- CH3O(ad) on a Rh(111) slab preloaded with 1.3 acac ligands per nm², 1.57 nm² cell, acac: acetylacetonate: optB88-vdW//rev-vdW-DF2 (remark: the same calculation in rev-vdW-DF2 missed its lab check on clean surfaces) formation energy (against CH4(g), H2O(g) and H2(g)) 0.73 eV